r2SCAN+rVV10 predicts that Li7MgCu4Ge3Si in P-42m has a difference in reflectivity between polarization directions at a wavelength of 633 nm of 2 points and a CIELAB a* − b* of 74.

r2SCAN+rVV10 predicts that Cs$_3$InSbAs in Ima2, orthorhombic has a total magnetic moment per atom of 0.00 Bohr magnetons per atom.